PBEsol+D3 predicts that the (112̄0) surface plane of InBP₂ (space group No. 156) (slab thickness = 3.6 Å) has a computed band gap of 1.0 eV.

optB86b-vdW predicts that Na₂TcI₆ (space group No. 148) has a near-Fermi-level density of states (DOS, window half-width ≈ 0.4 eV) of 0.843 states/eV per atom.

hybrid DFT (HSE06) predicts that the (110) surface of Ba3Mg4La (space group P4/mmm) (5.9 Å film) has a computed band gap of 0.0 eV.

hybrid DFT (HSE06) gives a selenium atom occupying an oxygen lattice site in RbAgO₂ (space group No. 15) (1/16 substitution) an a of 7.007 Å, a lattice parameter b of 9.480 Å, a cell parameter along the c axis of 5.848 Å, an avg. dopant–NN distance (2 neighbors) of 2.400 Å and a relative variation of the volume per atom of 3.769 %.

SevenNet-0 (machine-learned potential) gives ilmenite cadmium metastannate an incompressibility of 133 GPa. Experiment gives CdSnO3 (phase not stated) a bulk modulus of 185 GPa.

SevenNet-0 (machine-learned potential) predicts that a neutral Fe vacancy in FePtCu2 (space group I-4m2) (32-atom cell, from the pure elements) has a formation enthalpy of 0.6 eV.

DFT-PBEsol predicts that the (001) surface plane of LaZrTe₃ (space group No. 12) (slab thickness = 9.4 Å) has a computed band gap of 0.0 eV.

DFT (r2SCAN) gives Cl substituting for Te (site 2 of 4) in Cd7Se3Te4 (space group R3m) (1 in 12) an a of 4.516 Å, a cell parameter along the c axis of 77.15 Å, an avg. dopant–NN distance (4 neighbors) of 2.823 Å and a relative variation of the volume per atom of 0.079 %.

PBEsol+DMFT gives the (010) surface plane of MnZnF₄ (space group No. 14) (slab thickness = 9.6 Å) (remark: not the ground state) a maximum long-time d-shell magnetic moment in the paramagnetic phase of 4.922 Bohr magnetons and a highest instantaneous on-site magnetic moment of the d electrons of 4.929 Bohr magnetons.

MACE-MPA-0 (machine-learned potential) gives the (010) surface plane of Co₂Ge₃ (space group No. 15) (slab thickness = 4.9 Å) a surface energy per unit area of 0.9 J m-2.

HSE12s gives the (110) surface plane of monoclinic wolframite scandium niobate (slab thickness = 7.3 Å) (remark: doubtful: it includes the strain energy of another functional's geometry) a surface energy per unit area of 1.4 J m-2.

AM05 gives Sc₆Ru₅ (space group No. 71) (remark: doubtful: it includes the strain energy of another functional's geometry) a ΔEf of -0.4 eV atom⁻¹.

DFT-PBEsol predicts that a cadmium atom occupying a gold lattice site (10-fold site) in Au₂Cu₂Sn (space group No. 107) (1/10 substitution) has a substitutional energy of 0.2 eV.

SOGGA predicts that the (100) surface plane of zircon-type EuCrO₄ (slab thickness = 3.6 Å) has a magnetic moment per atom of 1.2 Bohr magnetons per atom.

DFT-PBEsol predicts that a (112̄0)-oriented film of LaAgPb (roughly 7 Å in thickness, outermost Ag sites occupied by Mg) has a nearest-neighbor distance averaged over all atoms of 3.017 Å, a thickness t measured between outermost atomic centres of 5.413 Å and a distance from a substituted site to the nearest host atom in the film of 2.924 Å.

hybrid DFT (HSE06) predicts that Cs₂TlSb (space group No. 11) has an a of 7.870 Å, a lattice parameter b of 4.805 Å, a cell parameter along the c axis of 11.26 Å and a β (conventional cell) of 108.2 deg.

BEEF-vdW predicts that Mg₃La₂Co₂ (space group No. 12) has a computed band gap of 0.0 eV.

DFT (r2SCAN) gives a neutral Ga-on-P antisite (site 2 of 7) in InGa2Al4P7 (space group Imm2) (28-atom cell) an average nearest-neighbor outward relaxation at the defect site of 0.114 Å and a largest atomic shift in the host crystal of 0.127 Å.

AM05 predicts that a cadmium atom occupying a gold lattice site in Sc₄Ir₂Au (space group No. 166) (1/4 substitution) (remark: doubtful: it includes the strain energy of another functional's geometry) has a substitutional energy of 1.2 eV.

GAM gives Sr₄O₂TeSe (space group No. 38) a ΔEf of -1.9 eV atom⁻¹.

DFT (r2SCAN) gives the (110) surface plane of CsBr₂ (space group No. 139) (slab thickness = 6.9 Å) a computed band gap of 2.3 eV.

DFT (LDA) predicts that the (100) surface plane of Zr₂AlSi₂ (space group No. 71) (slab thickness = 5.8 Å) has a near-Fermi-level density of states (DOS, window half-width ≈ 0.2 eV) of 0.823 states/eV per atom.

DFT (r2SCAN) gives a neutral boron monovacancy in ordered In₀.₅Al₀.₅BN₂ (space group No. 25) (32-atom simulation cell) a computed largest energy gap near the Fermi level of 1.962 eV.

HSE12s predicts that the (100) surface plane of MgNiSn₂ (space group No. 65) (slab thickness = 4.6 Å) has a work function Φ of 4.2 eV.

DFT-PBEsol predicts that HfZrTi2As2 (space group Cmcm) has an incompressibility of 152 GPa.

DFT (r2SCAN) gives a gold atom occupying a palladium lattice site (site 1 of 4) in Pt₃Pd₇ (space group No. 2) (1/21 substitution) an a of 3.930 Å, a lattice parameter b of 5.534 Å, a cell parameter along the c axis of 7.335 Å, an avg. dopant–NN distance (12 neighbors) of 2.791 Å and a relative variation of the volume per atom of 0.572 %.

r2SCAN+D3(BJ)-ATM predicts that ordered Mo₀.₇₅W₀.₂₅Se₀.₂₅S₁.₇₅ (space group No. 8) (remark: doubtful: it includes the strain energy of another functional's geometry) has a mixing energy relative to Mo₃WS₈ and Mo₃WSe₈ in the Imm2 structure of -0.206 meV per atom.

hybrid DFT (HSE06) gives the (110) surface plane of In₃Te (space group No. 123) (slab thickness = 11.1 Å) (remark: doubtful: it includes the strain energy of another functional's geometry) a surface energy per unit area of 0.3 J m-2.

DFT-PBEsol predicts that the (100) surface plane of MgY₂Cu₂ (space group No. 127) (slab thickness = 11.4 Å) has a work function Φ of 3.2 eV.

DFT-PBEsol gives a copper atom occupying an iron lattice site in Fe₃Al₂Ge (space group No. 194) (1/18 substitution) a substitutional energy of 0.4 eV.

r2SCAN+D3(BJ)-ATM gives a (110)-oriented film of magnesium fluoride (around 10 Å in thickness) an ionization energy of 9.2 eV.

DFT (r2SCAN) predicts that the (100) surface plane of YGe (space group No. 62) (slab thickness = 11.8 Å) has a nearest-neighbor distance averaged over all atoms of 2.791 Å, a film thickness t from the outermost nuclear positions of 10.36 Å and a minimum nearest-neighbour distance of 2.643 Å.